compound; symmetry; case; functional; result
Sc₅Mn₂B₇; Cmmm; -; DFT (PBE); maximum site-projected spin moment 0.640 μB
Ge₄SSe₂Te; Pm; Pm site ordering, fraction of unlike pairs = 22%; r2SCAN+rVV10; configurational energy relative to the ordered Pm structure containing 44% unlike pairs -0.821 meV atom⁻¹